compound	symmetry	system	method	IE (semilocal DFT) [eV]	CBM depth below vacuum (semi-local functional) [eV]
InTcO4(TeO3)	P-3	(0001) surface plane	r²SCAN+rVV10	5.75	3.25